Simulation summary

crystal  space group  case  method  remark  initial-state Al 2p core-level binding energy shift relative to the pristine crystal for an atom 5.9 Å from the defect center [eV]
zinc-blende AlAs  F-43m  C on As's site next to O on As's site, charge 0  r²SCAN  such values missed their lab check, which had only other elements; one k-point can split like atoms by about 0.3 eV  -0.14